DFT results

compound  space group  theory  density of states within about 0.4 eV of the Fermi energy [states/eV per atom]
Ni1 Pd1 Tl12  I4/mmm  vdW-DF3-opt2  0.510